{"formula": "TiAuZnAl", "sg": "Pmmm", "xc": "SG4", "calculated band-gap energy [eV]": 0.00}